DFT results

a-GaZnO (Ga:Zn = 2:1), Zn atom (neighbours O at 1.97, 1.97, 2.10 and 2.10 Å; nearest metal Ga at 2.84 Å; 3.76 Å from the defect) at an O vacancy holding one H (charge 0; as H on metal; the missing O was bonded to 2 Ga and 1 Zn; nearest metals Zn at 1.7 Å, Ga at 1.8 Å, Ga at 2.2 Å, Zn at 3.8 Å and Zn at 3.8 Å)
functional: DFT-r2SCAN
remark: a learned potential made the glass; the structure isn't a minimum in HSE06; it may ionize in a larger cell; this form is never the stable one in HSE06
net s spin on the atom (in its PAW sphere): 0.006 electrons
net p spin on the atom (in its PAW sphere): 0.001 electrons
net d spin on the atom (in its PAW sphere): 0.003 electrons

low-density amorphous structure of InGaZnO<sub>4</sub> at 5.24 grams per cubic centimetre, H atom (neighbours Zn at 1.71 Å (which has 3 O), Zn at 1.73 Å (4 O); nearest O at 2.89 and 2.97 Å) at an O vacancy holding one H (charge 0; as H on metal; the missing O was bonded to 2 In and 2 Zn; nearest metals Zn at 1.8 Å, Zn at 2.0 Å, Ga at 3.3 Å, In at 3.3 Å and In at 3.4 Å)
functional: DFT-r2SCAN
remark: a learned potential made the glass; it may ionize in a larger cell; this form is never the stable one in HSE06
net s spin on the atom (in its PAW sphere): 0.004 electrons